{"formula": "triclinic LiC₅H₃O₄N₂·H₂O", "sg": "#1", "xc": "r2SCAN+rVV10 and r2SCAN", "remark": "signs depend on the cell's orientation", "piezoelectric tensor component e21 [C m⁻²]": 0.13, "piezoelectric tensor component e22 [C m⁻²]": 0.08, "piezoelectric tensor component e23 [C m⁻²]": -0.08, "piezoelectric tensor component e24 [C m⁻²]": -0.13, "piezoelectric tensor component e25 [C m⁻²]": -0.10, "piezoelectric tensor component e26 [C m⁻²]": 0.11}
{"formula": "stannite Cu2ZnSiTe4", "sg": "I-42m", "xc": "r2SCAN+rVV10 and r2SCAN", "remark": "signs depend on the cell's orientation", "piezoelectric tensor component e14 [C m⁻²]": 0.06, "piezoelectric tensor component e36 [C m⁻²]": 0.10}